{"compound": "ordered In₀.₇₅Ga₀.₂₅P", "space_group": "I-42m", "method": "r2SCAN meta-GGA", "formation energy [eV per atom]": -0.40}
{"compound": "Bi1 Hf1", "space_group": "Cmcm", "method": "vdW-DF-cx", "formation energy [eV per atom]": -0.25}
{"compound": "C2 Ca1 Ru2", "space_group": "Fddd", "method": "r2SCAN meta-GGA", "formation energy [eV per atom]": -0.14}
{"compound": "InGeTe3", "space_group": "P-31m", "method": "HSE06 hybrid DFT", "formation energy [eV per atom]": -0.27}